Relaxed structures from a DFT study of Te on Sb's site at the Sb core of the 30° Shockley partial in AlSb (F-43m)

They can include metastable forms and reference structures, such as a clean host or a free molecule. Learned potentials proposed many of the starting structures, and made any amorphous part.

The defect in the dipole's cell (Al288Sb287Te, charge -3), relaxed in r2SCAN:
576
Lattice="23.3494 -21.4254 1.0394 22.1577 21.4254 -0.9375 0 0 17.4789" pbc="T T T"
Sb 13.614 10.231 -0.389
Al 16.153 11.118 -0.257
Al 31.308 11.175 -0.341
Sb 18.737 6.672 -0.209
Sb 26.324 6.671 -0.181
Al 21.263 7.554 -0.176
Al 28.836 7.569 -0.243
Sb 21.235 10.229 -0.19
Sb 28.806 10.24 -0.25
Al 23.76 11.117 -0.188
Sb 16.179 13.803 -0.23
Al 18.718 14.688 -0.154
Al 26.28 14.679 -0.19
Al 18.797 3.994 -0.138
Al 26.394 3.999 -0.121
Sb 23.758 13.789 -0.149
Sb 26.281 17.348 -0.108
Sb 18.777 17.365 -0.061
Al 21.316 18.27 -0.033
Sb 13.979 -0.468 0.075
Al 14.093 -3.134 0.234
Al 29.27 -3.127 0.255
Sb 31.914 -7.581 0.433
Al 11.658 -6.711 0.424
Sb 11.614 -4.064 0.392
Sb 34.461 -3.918 0.419
Al 34.443 -6.625 0.53
Sb 9.144 -7.598 0.632
Al 6.644 -3.227 0.724
Al 37.021 -3.069 0.913
Al 4.283 0.401 1.006
Te 6.732 -0.579 1.054
Sb 44.845 -0.475 1.19
Al 42.365 0.446 1.245
Sb 37.187 -0.406 1.37
Sb 4.673 3.056 1.365
Al 7.291 3.814 1.588
Al 37.582 4.085 1.616
Sb 7.286 6.548 1.595
Sb 37.625 6.747 1.648
Al 9.813 7.506 1.732
Sb 35.074 3.261 1.807
Al 32.593 7.636 1.796
Sb 32.575 10.294 1.816
Al 12.346 11.156 1.77
Sb 12.446 3.036 1.883
Sb 14.92 6.666 1.879
Sb 30.103 6.684 1.933
Sb 17.436 10.238 1.939
Al 27.544 11.13 1.944
Sb 10.153 -0.525 1.955
Al 14.958 3.977 1.964
Al 30.164 4.008 2.001
Sb 22.539 6.668 2.016
Al 17.45 7.556 1.962
Al 25.058 7.56 2.004
Sb 25.026 10.232 1.993
Al 19.968 11.123 1.993
Sb 19.98 13.801 2.032
Sb 27.536 13.797 1.981
Al 22.511 14.692 2.048
Sb 32.739 -0.458 2.116
Sb 20.089 3.109 2.065
Sb 27.661 3.105 2.068
Al 22.606 3.994 2.079
Sb 22.554 17.367 2.141
Al 25.083 18.27 2.119
Sb 17.74 -0.453 2.211
Sb 25.307 -0.468 2.217
Al 12.616 0.349 2.224
Al 20.238 0.436 2.207
Al 27.814 0.431 2.18
Sb 20.401 -18.3 2.404
Al 22.93 -17.403 2.382
Al 22.996 -6.698 2.447
Sb 15.363 -4.021 2.424
Sb 22.933 -4.024 2.365
Al 17.862 -3.124 2.359
Al 25.453 -3.141 2.379
Sb 23.002 -14.725 2.456
Al 17.981 -13.803 2.503
Al 25.538 -13.845 2.483
Sb 25.558 -11.165 2.498
Sb 17.983 -11.133 2.519
Al 20.502 -10.252 2.481
Sb 20.475 -7.579 2.45
Sb 28.082 -7.61 2.514
Al 15.42 -6.688 2.501
Sb 30.565 -4.024 2.482
Al 33.089 -3.083 2.534
Al 12.939 -10.257 2.62
Al 28.098 -10.295 2.563
Sb 12.916 -7.599 2.6
Al 30.61 -6.704 2.592
Al 10.377 -3.082 2.567
Al 35.049 0.722 2.617
Sb 33.172 -11.21 2.709
Sb 35.714 -7.567 2.747
Al 7.886 -6.7 2.835
Sb 7.89 -4.044 2.909
Al 38.263 -6.707 2.984
Sb 38.318 -4.026 3.073
Al 40.882 -3.149 3.175
Sb 3.076 -0.475 3.219
Al 0.589 0.443 3.292
Sb 41.132 -0.478 3.414
Al 38.642 0.398 3.512
Sb 38.804 3.1 3.749
Sb 8.627 2.992 3.844
Al 36.369 7.64 3.845
Al 11.14 3.951 4.014
Al 33.873 4.19 4.001
Sb 11.116 6.646 3.95
Sb 33.835 6.829 3.988
Al 13.639 7.567 4.042
Sb 13.629 10.26 3.981
Al 31.315 11.165 4.022
Al 28.841 7.577 4.123
Sb 28.807 10.246 4.119
Al 16.165 11.141 4.113
Sb 16.18 13.825 4.143
Al 9.045 0.302 4.202
Sb 16.277 3.11 4.181
Sb 31.432 3.109 4.172
Al 18.799 3.996 4.233
Al 26.392 3.996 4.246
Sb 18.739 6.674 4.162
Sb 26.329 6.671 4.186
Al 21.264 7.557 4.194
Sb 21.24 10.233 4.179
Al 23.765 11.125 4.183
Sb 23.77 13.799 4.222
Al 18.721 14.7 4.221
Al 26.293 14.698 4.184
Al 31.522 0.411 4.326
Sb 23.883 3.102 4.273
Sb 18.774 17.377 4.322
Sb 26.326 17.367 4.272
Al 21.315 18.279 4.345
Sb 13.963 -0.467 4.425
Sb 21.524 -0.458 4.399
Sb 29.025 -0.467 4.408
Al 16.451 0.435 4.375
Al 24.03 0.428 4.388
Al 21.652 -3.13 4.535
Sb 24.183 -18.305 4.557
Al 19.151 -17.403 4.605
Al 26.743 -17.433 4.582
Al 21.745 -13.832 4.646
Sb 24.268 -7.595 4.642
Al 19.204 -6.686 4.631
Sb 19.142 -4.015 4.55
Sb 26.737 -4.04 4.588
Al 14.092 -3.133 4.608
Al 29.258 -3.132 4.632
Sb 19.222 -14.723 4.672
Sb 26.805 -14.747 4.662
Sb 21.761 -11.154 4.665
Al 24.289 -10.272 4.676
Al 16.721 -10.24 4.709
Sb 16.692 -7.574 4.68
Al 26.798 -6.718 4.681
Sb 11.607 -4.056 4.739
Al 29.361 -13.89 4.772
Sb 29.377 -11.192 4.761
Sb 14.207 -11.127 4.793
Sb 31.919 -7.577 4.801
Al 11.653 -6.709 4.791
Sb 34.479 -3.916 4.783
Al 31.911 -10.279 4.869
Al 34.451 -6.625 4.897
Sb 9.141 -7.599 4.994
Al 6.678 -3.116 5.148
Al 35.106 0.722 5.232
Al 37.06 -3.103 5.262
Al 4.364 0.476 5.398
Sb 6.805 -0.464 5.466
Sb 44.831 -0.464 5.572
Al 42.332 0.443 5.643
Sb 37.414 -0.475 5.72
Sb 4.67 3.136 5.731
Al 7.268 3.966 5.921
Al 37.607 4.088 5.948
Sb 7.272 6.658 5.945
Sb 37.634 6.749 6.005
Sb 35.117 3.239 6.129
Al 9.82 7.532 6.106
Al 12.351 11.166 6.143
Al 32.587 7.648 6.199
Sb 32.572 10.304 6.201
Sb 12.47 3.088 6.254
Al 14.986 4 6.346
Al 30.154 4.014 6.338
Sb 14.93 6.683 6.253
Sb 30.098 6.69 6.302
Al 17.459 7.566 6.335
Sb 17.442 10.245 6.307
Al 27.546 11.132 6.317
Sb 20.092 3.11 6.436
Sb 27.653 3.106 6.437
Al 22.609 3.994 6.449
Sb 22.541 6.669 6.385
Al 25.06 7.56 6.371
Sb 25.028 10.233 6.363
Al 19.974 11.127 6.363
Sb 19.989 13.803 6.399
Sb 27.539 13.799 6.354
Al 22.518 14.699 6.417
Sb 10.281 -0.496 6.522
Sb 32.956 -0.396 6.471
Sb 22.57 17.373 6.507
Al 25.099 18.289 6.479
Sb 17.747 -0.453 6.571
Sb 25.279 -0.472 6.599
Al 12.739 0.432 6.618
Al 20.246 0.437 6.568
Al 27.774 0.431 6.576
Sb 22.929 -4.026 6.735
Al 17.866 -3.124 6.725
Sb 20.394 -18.301 6.776
Al 22.928 -17.405 6.752
Sb 23.003 -14.726 6.825
Al 25.542 -13.847 6.847
Al 20.503 -10.251 6.85
Sb 20.474 -7.579 6.819
Al 22.994 -6.699 6.817
Sb 15.369 -4.025 6.789
Sb 30.591 -4.001 6.847
Al 25.448 -3.144 6.751
Al 17.987 -13.8 6.867
Sb 25.562 -11.164 6.865
Sb 17.985 -11.131 6.886
Al 28.102 -10.289 6.932
Sb 28.092 -7.601 6.882
Al 15.422 -6.691 6.867
Al 10.368 -3.142 6.93
Al 33.12 -3.047 6.891
Al 12.94 -10.258 6.989
Sb 12.918 -7.601 6.962
Al 30.622 -6.688 6.959
Sb 33.178 -11.191 7.084
Sb 35.714 -7.558 7.121
Al 7.894 -6.712 7.209
Sb 7.886 -4.058 7.296
Al 38.26 -6.699 7.366
Sb 38.302 -4.017 7.47
Al 40.863 -3.135 7.555
Sb 3.101 -0.454 7.568
Al 0.618 0.448 7.653
Sb 41.045 -0.457 7.819
Al 8.111 0.339 7.801
Al 38.545 0.479 7.961
Sb 8.508 3.022 8.117
Sb 38.786 3.154 8.132
Al 36.373 7.617 8.21
Al 33.87 4.064 8.344
Sb 11.086 6.595 8.321
Sb 33.86 6.734 8.344
Al 11.089 3.876 8.386
Al 13.614 7.541 8.414
Sb 13.619 10.241 8.352
Al 31.309 11.178 8.396
Sb 31.395 3.133 8.531
Sb 18.743 6.678 8.533
Al 28.837 7.57 8.496
Sb 28.807 10.241 8.49
Al 16.158 11.125 8.483
Sb 16.183 13.808 8.509
Al 31.603 0.47 8.614
Sb 16.288 3.111 8.558
Sb 23.885 3.101 8.646
Al 18.805 4 8.606
Al 26.394 3.999 8.618
Sb 26.324 6.672 8.558
Al 21.268 7.56 8.565
Sb 21.241 10.236 8.55
Al 23.766 11.128 8.553
Sb 23.77 13.801 8.593
Al 18.722 14.694 8.585
Al 26.291 14.706 8.554
Sb 26.329 17.375 8.641
Sb 29.097 -0.459 8.743
Al 16.48 0.436 8.746
Sb 18.782 17.37 8.679
Al 21.321 18.276 8.706
Sb 14 -0.462 8.82
Sb 21.512 -0.46 8.773
Al 24.015 0.427 8.768
Sb 24.188 -18.298 8.925
Sb 19.138 -4.019 8.92
Al 21.649 -3.133 8.906
Al 19.151 -17.394 8.979
Al 26.741 -17.408 8.957
Sb 19.221 -14.715 9.043
Sb 26.804 -14.727 9.039
Al 21.746 -13.829 9.015
Sb 21.763 -11.151 9.034
Al 24.292 -10.27 9.044
Sb 16.689 -7.581 9.05
Sb 24.272 -7.592 9.01
Al 19.201 -6.69 9
Al 26.803 -6.713 9.05
Sb 26.745 -4.033 8.955
Al 14.095 -3.134 8.967
Al 29.27 -3.127 8.994
Sb 29.375 -11.176 9.14
Al 16.718 -10.249 9.078
Sb 11.613 -4.06 9.117
Al 29.357 -13.868 9.156
Sb 14.204 -11.145 9.158
Al 31.91 -10.27 9.243
Sb 31.916 -7.571 9.174
Al 11.662 -6.71 9.153
Sb 34.463 -3.913 9.158
Al 34.446 -6.619 9.271
Sb 9.148 -7.595 9.37
Al 6.686 -3.109 9.535
Al 37.022 -3.065 9.651
Al 4.329 0.44 9.8
Sb 44.856 -0.468 9.918
Sb 6.786 -0.467 9.954
Al 42.373 0.447 9.978
Sb 37.188 -0.403 10.105
Sb 4.638 3.111 10.105
Al 7.234 3.924 10.285
Sb 7.266 6.628 10.315
Al 37.583 4.087 10.354
Sb 37.625 6.75 10.387
Sb 35.075 3.264 10.545
Al 9.81 7.519 10.473
Al 32.594 7.633 10.533
Al 12.347 11.16 10.512
Sb 10.264 -0.599 10.633
Sb 12.445 3.03 10.618
Sb 14.918 6.664 10.621
Sb 32.577 10.289 10.551
Al 14.956 3.976 10.709
Al 30.164 4.007 10.74
Sb 30.103 6.683 10.671
Al 17.449 7.556 10.704
Al 25.058 7.559 10.744
Sb 17.435 10.238 10.679
Sb 25.026 10.231 10.733
Al 19.967 11.124 10.733
Al 27.544 11.129 10.684
Sb 27.539 13.795 10.72
Sb 20.092 3.109 10.808
Sb 27.661 3.104 10.807
Al 22.608 3.993 10.819
Sb 22.54 6.668 10.756
Sb 19.98 13.801 10.771
Al 22.509 14.695 10.786
Al 25.085 18.28 10.846
Sb 32.74 -0.456 10.856
Al 20.244 0.436 10.945
Al 27.813 0.43 10.919
Sb 22.556 17.37 10.88
Sb 17.749 -0.454 10.951
Sb 25.306 -0.47 10.956
Al 12.664 0.353 10.995
Sb 20.401 -18.298 11.142
Al 22.93 -17.4 11.118
Sb 22.932 -4.026 11.104
Al 17.864 -3.126 11.095
Al 25.453 -3.144 11.119
Sb 23.003 -14.722 11.195
Al 17.982 -13.802 11.241
Al 25.538 -13.839 11.223
Sb 25.558 -11.159 11.239
Al 20.503 -10.252 11.22
Sb 20.474 -7.579 11.189
Al 15.421 -6.69 11.236
Al 22.996 -6.7 11.186
Sb 15.365 -4.024 11.157
Sb 30.565 -4.021 11.223
Sb 17.983 -11.133 11.257
Al 28.096 -10.287 11.31
Sb 12.92 -7.606 11.328
Sb 28.081 -7.604 11.257
Al 30.61 -6.701 11.334
Al 10.399 -3.121 11.336
Al 33.089 -3.081 11.274
Al 12.941 -10.262 11.353
Al 35.051 0.724 11.354
Sb 33.174 -11.2 11.451
Sb 35.715 -7.564 11.487
Al 7.893 -6.718 11.582
Al 38.263 -6.706 11.723
Sb 7.911 -4.071 11.665
Sb 38.317 -4.025 11.812
Al 40.879 -3.147 11.912
Sb 3.039 -0.463 11.957
Al 0.564 0.448 12.041
Sb 41.132 -0.476 12.145
Al 8.351 0.288 12.207
Al 38.641 0.4 12.247
Sb 8.53 3 12.476
Sb 38.804 3.102 12.489
Al 36.369 7.642 12.585
Al 11.092 3.88 12.743
Al 33.873 4.19 12.74
Sb 11.089 6.596 12.686
Sb 33.835 6.829 12.727
Sb 13.617 10.24 12.721
Al 13.614 7.54 12.781
Al 31.318 11.148 12.762
Sb 16.275 3.103 12.922
Sb 31.432 3.109 12.912
Sb 18.736 6.671 12.902
Sb 26.328 6.668 12.926
Al 21.262 7.555 12.934
Al 28.84 7.572 12.862
Sb 21.237 10.23 12.918
Sb 28.806 10.24 12.857
Al 16.153 11.129 12.853
Al 23.762 11.122 12.921
Sb 16.172 13.815 12.882
Al 26.288 14.693 12.918
Sb 23.883 3.1 13.013
Al 18.795 3.994 12.973
Al 26.391 3.994 12.986
Sb 23.766 13.795 12.959
Al 18.713 14.694 12.959
Sb 26.324 17.361 13.001
Sb 21.523 -0.459 13.141
Sb 29.024 -0.467 13.148
Al 16.468 0.43 13.12
Al 24.029 0.426 13.129
Al 31.521 0.412 13.066
Sb 18.763 17.371 13.06
Al 21.302 18.275 13.077
Sb 13.991 -0.475 13.189
Sb 24.171 -18.3 13.299
Al 19.152 -17.401 13.344
Al 26.725 -17.413 13.326
Sb 19.14 -4.016 13.29
Sb 26.736 -4.041 13.331
Al 14.098 -3.142 13.346
Al 21.65 -3.132 13.275
Sb 19.222 -14.721 13.412
Sb 26.798 -14.732 13.411
Al 21.746 -13.832 13.387
Sb 21.76 -11.153 13.406
Al 24.289 -10.274 13.421
Al 16.72 -10.24 13.448
Sb 16.69 -7.574 13.42
Sb 24.267 -7.596 13.384
Al 19.203 -6.687 13.37
Al 26.798 -6.719 13.427
Al 29.257 -3.131 13.372
Al 29.355 -13.883 13.525
Sb 29.375 -11.187 13.51
Sb 14.205 -11.125 13.532
Sb 31.919 -7.577 13.543
Al 11.668 -6.736 13.53
Sb 11.63 -4.095 13.498
Sb 34.479 -3.916 13.523
Al 31.91 -10.278 13.613
Al 34.45 -6.625 13.638
Sb 9.153 -7.623 13.733
Al 6.68 -3.134 13.879
Al 37.059 -3.103 14.001
Al 35.107 0.722 13.97
Al 4.321 0.444 14.141
Sb 6.775 -0.479 14.228
Sb 44.8 -0.467 14.311
Al 42.31 0.445 14.384
Sb 37.415 -0.474 14.457
Sb 4.64 3.108 14.465
Al 7.24 3.904 14.639
Al 37.607 4.09 14.688
Sb 7.269 6.61 14.683
Sb 37.632 6.751 14.745
Al 9.811 7.508 14.841
Sb 35.117 3.24 14.869
Al 32.588 7.645 14.941
Sb 32.574 10.299 14.945
Al 12.345 11.155 14.882
Sb 10.249 -0.603 14.999
Sb 12.44 3.028 14.982
Sb 14.914 6.66 14.989
Sb 30.098 6.688 15.042
Sb 17.432 10.233 15.046
Al 14.952 3.972 15.077
Al 30.154 4.013 15.078
Sb 22.539 6.666 15.124
Al 17.445 7.552 15.072
Al 25.058 7.556 15.11
Sb 25.024 10.227 15.101
Al 19.965 11.117 15.101
Al 27.543 11.122 15.054
Sb 19.978 13.793 15.137
Sb 27.534 13.788 15.088
Sb 32.957 -0.396 15.21
Sb 20.09 3.108 15.175
Sb 27.653 3.105 15.177
Al 22.607 3.991 15.188
Al 22.507 14.687 15.152
Sb 22.548 17.36 15.24
Al 25.073 18.264 15.197
Sb 17.75 -0.455 15.322
Sb 25.278 -0.472 15.34
Al 20.247 0.435 15.313
Al 27.773 0.431 15.316
Al 12.657 0.354 15.353
Sb 20.389 -18.301 15.519
Al 22.924 -17.404 15.496
Sb 15.37 -4.026 15.534
Sb 22.927 -4.026 15.476
Al 17.866 -3.126 15.469
Al 25.446 -3.144 15.491
Sb 23.001 -14.725 15.569
Al 17.985 -13.799 15.607
Al 25.542 -13.849 15.6
Sb 25.562 -11.166 15.613
Sb 17.982 -11.13 15.626
Al 20.501 -10.25 15.59
Sb 20.472 -7.578 15.56
Sb 28.092 -7.608 15.629
Al 15.423 -6.691 15.61
Al 22.992 -6.699 15.558
Sb 30.59 -4.002 15.587
Al 33.119 -3.048 15.631
Al 12.941 -10.261 15.735
Al 28.104 -10.299 15.686
Sb 12.921 -7.606 15.714
Al 30.621 -6.689 15.7
Al 10.397 -3.134 15.683
Sb 33.172 -11.21 15.821
Sb 35.71 -7.567 15.86
Al 7.893 -6.742 15.939
Sb 7.911 -4.094 16.003
Al 38.255 -6.705 16.105
Sb 38.298 -4.021 16.21
Al 40.858 -3.138 16.294
Sb 3.036 -0.48 16.289
Al 0.571 0.449 16.394
Al 8.248 0.277 16.452
Sb 41.037 -0.46 16.565
Al 38.538 0.478 16.703
Sb 8.512 2.958 16.847
Sb 38.783 3.154 16.872
Al 36.372 7.618 16.953
Al 11.09 3.852 17.117
Al 33.87 4.064 17.085
Sb 11.08 6.574 17.056
Sb 33.859 6.734 17.087
Al 13.607 7.528 17.15
Sb 16.277 3.106 17.289
Sb 31.395 3.134 17.271
Al 31.603 0.47 17.353
Sb 23.884 3.101 17.385
Sb 21.512 -0.46 17.517
Sb 29.098 -0.458 17.483
Al 16.46 0.433 17.487
Al 24.014 0.427 17.51
Al 21.648 -3.132 17.648
Sb 24.186 -18.303 17.669
Al 19.148 -17.394 17.721
Al 26.749 -17.434 17.705
Al 19.2 -6.69 17.742
Sb 19.138 -4.018 17.664
Sb 26.745 -4.032 17.695
Sb 26.808 -14.751 17.788
Sb 19.218 -14.715 17.783
Al 21.743 -13.829 17.757
Sb 21.761 -11.151 17.774
Al 24.29 -10.269 17.787
Al 16.716 -10.248 17.82
Sb 16.688 -7.58 17.793
Sb 24.271 -7.591 17.751
Al 26.802 -6.712 17.79
Al 29.372 -13.922 17.91
Sb 29.381 -11.215 17.886
Sb 14.203 -11.144 17.905
Al 31.907 -10.283 17.98
